Simulation summary

formula & space group & theory & ε″ (interband, 3 eV) & ε″ (interband, 5 eV) \\
\hline
Al14Ru & P42/mnm, No. 136 & r2SCAN & 16 & 4.0 \\